Calculated properties

tetragonal Sr5Ga2Sn [I4/mcm, no. 140]; DFT-r2SCAN; resistivity times mean free path along worst axis 124 ×10⁻¹⁶ Ω m²; spin polarisation of current 11 %
perovskite CaNbO3; DFT-r2SCAN; resistivity times mean free path along worst axis 15.8 ×10⁻¹⁶ Ω m²
orthorhombic Sr3Ir [Cmcm, no. 63]; r2SCAN+rVV10; resistivity times mean free path along worst axis 43.7 ×10⁻¹⁶ Ω m²
monoclinic Ca3ScZr2As6 [C2/m, no. 12]; DFT-r2SCAN; resistivity times mean free path along worst axis 66.2 ×10⁻¹⁶ Ω m²
Ba6Mg5Zn [Cmmm]; DFT-r2SCAN; resistivity times mean free path along worst axis 26.3 ×10⁻¹⁶ Ω m²
rhombohedral Sc2GeSe [R-3m, no. 166]; DFT-r2SCAN; resistivity times mean free path along worst axis 54.5 ×10⁻¹⁶ Ω m²
TiPd2Cu [I4/mmm]; DFT-r2SCAN; resistivity times mean free path along worst axis 16.6 ×10⁻¹⁶ Ω m²
orthorhombic Hf2CuZn [Amm2, no. 38]; DFT-r2SCAN; resistivity times mean free path along worst axis 21.6 ×10⁻¹⁶ Ω m²
orthorhombic La3Ge3Si2 [Cmcm, no. 63]; DFT-r2SCAN; resistivity times mean free path along worst axis 45.4 ×10⁻¹⁶ Ω m²
Y12Ni5Sn [Immm]; DFT-r2SCAN; resistivity times mean free path along worst axis 35.2 ×10⁻¹⁶ Ω m²
Sc2Ti3Si4 [P21/c]; DFT-r2SCAN; resistivity times mean free path along worst axis 26.3 ×10⁻¹⁶ Ω m²
Ag3ZnIn2 [C2/c]; DFT-r2SCAN; resistivity times mean free path along worst axis 16.8 ×10⁻¹⁶ Ω m²
Fe4Ni15Sn [P4/mmm]; DFT-r2SCAN; resistivity times mean free path along worst axis 20.3 ×10⁻¹⁶ Ω m²; spin polarisation of current 73 %
orthorhombic Rh4SnAs3 [Imm2, no. 44]; DFT-r2SCAN; resistivity times mean free path along worst axis 27.8 ×10⁻¹⁶ Ω m²
Ba2SrLaS4 [P2/m]; r2SCAN+rVV10; resistivity times mean free path along worst axis 37.5 ×10⁻¹⁶ Ω m²
hexagonal K2Mo3As3 [P-6m2, no. 187]; r2SCAN+rVV10; resistivity times mean free path along worst axis 174 ×10⁻¹⁶ Ω m²